Task: estimate the DFT-r2SCAN result for barium hexaboride (BaB₆) [Pm-3m, No. 221].
Answer: formation energy -0.50 eV atom⁻¹
In experiments on it, the formation enthalpy is -79.6 kcal/mol (298 K).

Q: What does r2SCAN+rVV10 give for SrPdPtAs2 [I-4m2]?
A: The formation energy is -0.80 eV atom⁻¹.

Q: What does DFT-r2SCAN give for PdAsH [P4₂/mmc, No. 131]?
A: The formation energy is -0.09 eV atom⁻¹.

Task: estimate the r2SCAN+rVV10 result for NaRaF₃ [R-3c, No. 167].
Answer: formation energy -3.64 eV atom⁻¹

Task: estimate the r2SCAN+rVV10 result for BiCuS₂ [Pnma, No. 62].
Answer: formation energy -0.37 eV atom⁻¹
In the lab, it shows a formation enthalpy of -138.2 kJ/mol (298 K, EMF).

Q: What does r2SCAN+rVV10 give for Rb₃V₅O₁₄ [P31m, No. 157]?
A: The formation energy is -2.58 eV atom⁻¹.

Task: estimate the r2SCAN+rVV10 result for BaCuH [P4/nmm, No. 129].
Answer: formation energy -0.08 eV atom⁻¹

Q: What does DFT-r2SCAN give for LiTl₂GaF₆ [R-3m, No. 166]?
A: The formation energy is -2.62 eV atom⁻¹.

Task: estimate the DFT-r2SCAN result for Ca₃NiC₆ [P6₃/m, No. 176].
Answer: formation energy -0.18 eV atom⁻¹

Q: What does DFT-r2SCAN give for CaBiO2Cl [P21/m]?
A: The formation energy is -2.24 eV atom⁻¹.

Q: What does DFT-r2SCAN give for NaNbMoO₆ [R3, No. 146]?
A: The formation energy is -2.42 eV atom⁻¹.

Q: What does DFT-r2SCAN give for Ta₂BS₂ [P-3m1, No. 164]?
A: The formation energy is -1.06 eV atom⁻¹.

Q: What does DFT-r2SCAN give for Tl₃Bi₃Te₂Se₄ [P-3m1, No. 164]?
A: The formation energy is -0.45 eV atom⁻¹.

Q: What does DFT-r2SCAN give for ZrSiO [P4/nmm, No. 129]?
A: The formation energy is -1.94 eV atom⁻¹.

Task: estimate the HSE06+D3 result for Cu₉Ga₁₃S₂₄ [P-4, No. 81].
Answer: formation energy -0.72 eV atom⁻¹

Q: What does DFT-r2SCAN give for Li₃B₂C₄ [P-6m2, No. 187]?
A: The formation energy is -0.23 eV atom⁻¹.